First-principles data

ScRhPtCu (Pmmm); r2SCAN; Im ε_inter at ħω = 0.5 eV 46; Im ε_inter at ħω = 0.75 eV 22; Im ε_inter at ħω = 1 eV 23; Im ε_inter at ħω = 1.25 eV 20; Im ε_inter at ħω = 1.5 eV 19; Im ε_inter at ħω = 2 eV 29
Pb2(PO4)I (P21/c); r2SCAN; electron DOS mass mde 0.62 m_e; 300 K effective density of conduction-band states NC 1.2e+19 cm⁻³; energy distance from the lowest conduction band to the next 0.29 eV; hole effective mass mp* 3.2 m_e; hole DOS mass mdh 4.6 m_e; effective density of states for holes at T = 300 K 2.5e+20 cm⁻³
PuIr3B2 (P6/mmm); r2SCAN; real relative permittivity (n² − k²) at 633 nm 5.4; imaginary permittivity ε″ at 633 nm 18
SrNi2TeO6 (R3); r2SCAN+U shifted to the HSE06 gap; index of refraction at 589 nm for light polarized perpendicular to the c-axis 2.05; nc(589 nm) 2.06